Calculated properties

Crystal & Space group & Case & Functional & Remark & Result \\
\hline
Sc8C3Se4O & R-3m & S substituting for Se (site 1 of 2), 1 in 8 & v2-sregTM & - & density of electronic states g(E) within roughly 0.4 eV on either side of the Fermi level 0.283 states/eV per atom \\
Al6Ni4CoRh & Pmm2, orthorhombic & neutral nickel vacancy (site 4 of 4), periodic cell with 24 atoms & rMS-RPBEl & doubtful & net spin magnetization integrated over the cell 1.923 μ_B \\